DFT results

crystal, symmetry, case, method, remark, result
LaVN2, P3121, -, r²SCAN, -, DOS within ~0.4 eV of E_F 0.574 states/eV per atom
NiAs-type NiPo, -, "substitutional Mn impurity at the Ni site, 1 in 16", r²SCAN+rVV10, -, DOS within ~0.4 eV of E_F 0.607 states/eV per atom; spin polarization near the Fermi level -1.08 %; total spin moment per cell 4.05 Bohr magnetons; max. atomic spin moment m_s 4.071 Bohr magnetons
In6O, R-3m, "F substituting for O, 1 in 4", SG4, doubtful, DOS within ~0.4 eV of E_F 0.433 states/eV per atom
Au4In4Bi3Sb, Cm, "neutral Au vacancy (next to 4 Bi, 3 In and 1 Sb), 36-atom cell", r²SCAN, -, DOS within ~0.4 eV of E_F 0.409 states/eV per atom
MgMoPt6, P4/mmm, "neutral Pt vacancy (next to 4 Mo and 8 Pt), 32-atom cell", TASK, -, DOS within ~0.4 eV of E_F 0.601 states/eV per atom
Ti6BSb2, P-62m, -, GGA-PBEsol, -, DOS within ~0.4 eV of E_F 0.678 states/eV per atom
ordered RuCl2.5I0.5, Amm2, -, BEEF-vdW, -, DOS within ~0.4 eV of E_F 0.739 states/eV per atom
ζ′-Au5Sn, -, -, GGA-PBEsol, -, DOS within ~0.4 eV of E_F 0.285 states/eV per atom
Ru2CuZn9, P4/mmm, "neutral Ru antisite on the Zn site (site 3 of 4), 48-atom cell", r²SCAN+SOC, -, DOS within ~0.4 eV of E_F 0.476 states/eV per atom
Nb3MoCo8, Cm, -, HSEsol, -, DOS within ~0.4 eV of E_F 0.887 states/eV per atom
Ru2PtAl3, Cmmm, "Zn substituting for Al (14-fold site), 1 in 12", GAM, -, DOS within ~0.4 eV of E_F 0.508 states/eV per atom
Ta4CoP, P4/mcc, -, LDA, -, DOS within ~0.4 eV of E_F 0.741 states/eV per atom
L12 TiPt3, -, "substitutional Cu impurity at the Ti site, 1 in 8", r²SCAN, doubtful, DOS within ~0.4 eV of E_F 0.441 states/eV per atom
Ti2AlN MAX phase, -, "substitutional Bi impurity at the Ti site, 1 in 16", r²SCAN+SOC, -, DOS within ~0.4 eV of E_F 0.442 states/eV per atom
Ti8GaC4, C2/m, -, r²SCAN+rVV10, -, DOS within ~0.4 eV of E_F 0.548 states/eV per atom
Ag4Cu5, P3m1, "Mg substituting for Ag (site 2 of 4), 25% Mg", mBEEF, -, DOS within ~0.4 eV of E_F 0.287 states/eV per atom
ordered In1.5Al1.5NAs2, P3m1, "neutral vacancy on the Al sublattice (site 1 of 3), 36-atom cell", r²SCAN, -, DOS within ~0.4 eV of E_F 0.240 states/eV per atom
Pt3SeTe5, P31m, "neutral Te vacancy (site 2 of 2), 27-atom cell", SOGGA, doubtful: it relaxed to a cell whose proportions differ from the given one's by over 8%, DOS within ~0.4 eV of E_F 0.419 states/eV per atom
Ta2GaC MAX phase, P63/mmc, -, HSE12, -, DOS within ~0.4 eV of E_F 0.263 states/eV per atom
RuNiAl12, Amm2, "neutral H interstitial, 28-atom cell", HSE, -, DOS within ~0.4 eV of E_F 0.334 states/eV per atom
Y3As2Bi, P-3m1, "neutral vacancy on the Bi sublattice, 24-atom cell", GGA-PBEsol, -, DOS within ~0.4 eV of E_F 0.353 states/eV per atom
TaMo3CN3, P3m1, "neutral C-on-N antisite (site 2 of 3), 32-atom cell", vdW-DF3-opt2, -, DOS within ~0.4 eV of E_F 0.316 states/eV per atom
Mg2HfGa5, P-1, -, HISS, doubtful, DOS within ~0.4 eV of E_F 0.292 states/eV per atom
Ti6CN, P-31c, -, r²SCAN+rVV10, -, DOS within ~0.4 eV of E_F 0.835 states/eV per atom
ordered Ta1.25Nb0.75C, Cm, "neutral vacancy on the Ta sublattice (site 2 of 5), 36-atom cell", GGA-PBEsol, -, DOS within ~0.4 eV of E_F 0.470 states/eV per atom
FrGaP, Immm, "neutral vacancy on the Fr sublattice, 30-atom cell", GGA-PBEsol, -, DOS within ~0.4 eV of E_F 0.230 states/eV per atom
Zr3Ta2C5, C2/m, "substitutional Hf impurity at the Ta site, 1 in 6", HSE, -, DOS within ~0.4 eV of E_F 0.191 states/eV per atom
RuCu3O6, R-3, "Rh substituting for Ru (site 1 of 2), 1 in 4", r²SCAN, "doubtful: the average over energy may be far from the value at the Fermi level itself, and can even change the other way", DOS within ~0.4 eV of E_F 0.396 states/eV per atom
HfCoAl, P31m, "neutral Hf antisite on the Co site (9-fold site), 27-atom cell", GGA-PBEsol, -, DOS within ~0.4 eV of E_F 0.659 states/eV per atom
Sn5Ge7, P2, -, vdW-DF-cx, -, DOS within ~0.4 eV of E_F 0.096 states/eV per atom
Ba3Pd2Zn4, C2/m, "substitutional Li impurity at the Zn site (next to 1 Pd and 2 Zn), 1 in 12", GGA-PBEsol, -, DOS within ~0.4 eV of E_F 0.603 states/eV per atom
Sr2Mg3GaSn4, P-4m2, "neutral B interstitial, 30-atom cell", HISS, -, DOS within ~0.4 eV of E_F 0.214 states/eV per atom